{"formula": "cubic AlCu7", "sg": "No. 225", "case": "neutral antisite Al on the Cu sublattice (next to 2 Al and 10 Cu), copper-rich, 32 atoms/cell", "xc": "r²SCAN", "formation energy [eV]": 0.41}
{"formula": "tetragonal Au4ScCa3", "sg": "No. 123", "case": "Ga substituting for Au (14-fold site), 1 out of 16", "xc": "r2SCAN+SOC", "remark": "doubtful", "density of states within about 0.4 eV of the Fermi level [states/eV per atom]": 0.505}
{"formula": "orthorhombic GaPd3Ba3Si2Ge6", "sg": "No. 42", "xc": "PET-OMAD-S (machine-learned potential)", "shear modulus (Hill average) [GPa]": 38.77, "Young's modulus (Hill average) [GPa]": 98.95, "highest zone-centre vibration of the computed cell [cm⁻¹]": 279.5, "energy of mixing from BaPdSiGe2 and BaPdGaGe2 in the I4mm structure [meV/atom]": -1.439, "Poisson's ratio (Hill average)": 0.276, "longitudinal speed of sound in a polycrystal [km/s]": 4.266}
{"formula": "Ti4GeSi", "sg": "P4/mcc", "case": "(101) surface, 3.9 Å film", "xc": "r²SCAN", "surface energy [J/m²]": 2.07}
{"formula": "tetragonal PtLi2F6", "sg": "No. 136", "case": "neutral F vacancy (site 1 of 2), 36 atoms per supercell, pure elements as reference", "xc": "r2SCAN+rVV10", "remark": "doubtful: it includes the strain energy of another functional's geometry", "formation energy [eV]": 3.58}
{"formula": "rhombohedral ReLi2O3", "sg": "No. 167", "case": "Cr substituting for Re, 1 out of 8", "xc": "r2SCAN+rVV10", "substitution energy [eV]": -3.53}
{"formula": "orthorhombic FeTi3N", "sg": "No. 63", "case": "(110) facet, 5.7 Å thick film", "xc": "LDA", "remark": "doubtful: it includes the strain energy of another functional's geometry", "surface energy [J/m²]": 2.58}
{"formula": "hexagonal BaTiO3", "sg": "P63/mmc", "case": "S substituting for O (site 1 of 2), 1 in 18", "xc": "r²SCAN", "calculated widest gap near the Fermi level [eV]": 1.256, "calculated gap between filled and empty levels [eV]": 1.256, "measured": "undoped BaTiO3 (tetragonal, P4mm): band gap 3.3 eV"}
{"formula": "orthorhombic AlGa5P2As4", "sg": "No. 25", "case": "neutral antisite As on the Ga sublattice (site 4 of 5), 24 atoms per supercell, pure elements as reference", "xc": "optB88-vdW", "remark": "doubtful: it includes the strain energy of another functional's geometry", "formation energy [eV]": 2.28}
{"formula": "hexagonal Ga2Cu2ZrY", "sg": "No. 187", "case": "(11-20) facet, 8.5 Å thick film", "xc": "optB88-vdW", "remark": "doubtful: it includes the strain energy of another functional's geometry", "surface energy [J/m²]": 1.81}
{"formula": "Au2Sn", "sg": "I4/mmm", "case": "(101) surface, 10.2 Å film", "xc": "PBEsol", "surface energy [J/m²]": 0.78}
{"formula": "monoclinic PtSe2Br2", "sg": "No. 12", "case": "two-dimensional crystal, 2L", "xc": "HSE06+D3", "calculated smallest direct gap [eV]": 1.536}
{"formula": "orthorhombic Zn3CdSeS2Te", "sg": "No. 44", "xc": "PET-OMat-S (machine-learned potential)", "transverse speed of sound in a polycrystal [km/s]": 2.195, "elastic Debye temperature [K]": 250.6}
{"formula": "tetragonal Ga4Zn3PtSr2", "sg": "No. 115", "xc": "r2SCAN+SOC", "density of states within about 0.4 eV of the Fermi level [states/eV per atom]": 0.415}
{"formula": "tetragonal Sr15Ba", "sg": "No. 123", "case": "neutral Sr vacancy (site 6 of 7), strontium-rich, 32 atoms/cell", "xc": "PET-OMAD-S (machine-learned potential)", "formation energy [eV]": 0.87}
{"formula": "rhombohedral Cd3Mg2S4Te", "sg": "No. 160", "case": "(11-20) facet, 8.3 Å thick film", "xc": "PBEsol", "calculated smallest direct gap [eV]": 1.694}
{"formula": "orthorhombic CoMoGe4", "sg": "No. 26", "case": "(010) facet, 16.1 Å thick film", "xc": "HISS", "remark": "doubtful: it includes the strain energy of another functional's geometry", "surface energy [J/m²]": 2.10}
{"formula": "HfZrNi4", "sg": "F-43m", "case": "neutral Hf vacancy, 24-atom cell, from the pure elements", "xc": "r²SCAN", "formation energy [eV]": 0.69}
{"formula": "rhombohedral Co3CrTa2", "sg": "No. 166", "case": "Fe substituting for Co, 1 out of 12", "xc": "r²SCAN", "lattice constant a [Å]": 4.812, "lattice constant c [Å]": 11.35, "mean distance from the doped site to its 6 nearest neighbours [Å]": 2.378, "change in volume per atom [%]": 0.038}
{"formula": "monoclinic Sb6S4Te5", "sg": "No. 12", "xc": "HSE06+D3", "volume [Å³ per atom]": 29.0}
{"formula": "Ba4Sr4Ca5", "sg": "I4/m", "case": "(101) surface, 16.5 Å film", "xc": "r²SCAN", "work function [eV]": 2.56}
{"formula": "tetragonal CdAg2I4", "sg": "No. 121", "xc": "GFN1-xTB (tight binding)", "volume [Å³ per atom]": 37.9}
{"formula": "tetragonal Ga4Ti2Ca", "sg": "No. 139", "case": "(100) facet, 6.8 Å thick film", "xc": "r²SCAN", "mean distance to the nearest neighbour [Å]": 2.664, "distance between the film's outermost nuclei [Å]": 5.949, "shortest distance between two atoms [Å]": 2.500}
{"formula": "tetragonal Pd3La2MgAs4", "sg": "No. 115", "case": "Cd substituting for Mg, 1 out of 4", "xc": "PBEsol", "density of states within about 0.4 eV of the Fermi level [states/eV per atom]": 0.351}
{"formula": "orthorhombic Ca2CdSbBi", "sg": "No. 36", "case": "(100) facet, 4.7 Å thick film", "xc": "PBEsol", "electron affinity [eV]": 3.73}
{"formula": "Sc5ZrP6", "sg": "C2/m", "xc": "BEEF-vdW", "density of states within about 0.4 eV of the Fermi level [states/eV per atom]": 0.203}
{"formula": "tetragonal Al4RhY2Ge2", "sg": "No. 139", "case": "(100) facet, 8.3 Å thick film", "xc": "r2SCAN+SOC", "remark": "doubtful: it includes the strain energy of another functional's geometry", "surface energy [J/m²]": 1.39}
{"formula": "MoAl4", "sg": "Cm", "case": "Bi substituting for Mo (11-fold site), 1 in 6", "xc": "LDA", "remark": "doubtful: it includes the strain energy of another functional's geometry", "substitution energy [eV]": 3.65}
{"formula": "NiMnS4", "case": "two-dimensional crystal", "xc": "HSE06", "remark": "doubtful", "ionization potential [eV]": 6.04}
{"formula": "trigonal MoTiSi3C5", "sg": "No. 156", "xc": "r2SCAN+SOC", "density of states within about 0.4 eV of the Fermi level [states/eV per atom]": 0.317}
{"formula": "monoclinic Mo3SiGe5", "sg": "No. 5", "xc": "r²SCAN", "onset of strong absorption (10 per μm) [eV]": 0.933, "reflectance at 589 nm [%]": 53.59, "refractive index at 589 nm": 5.041, "extinction coefficient at 589 nm": 2.637, "refractive index at 193 nm": 2.195, "extinction coefficient at 193 nm": 3.587}
{"formula": "monoclinic AlWO4", "sg": "No. 12", "xc": "HSE06", "calculated widest gap near the Fermi level [eV]": 2.335, "calculated gap between filled and empty levels [eV]": 2.335}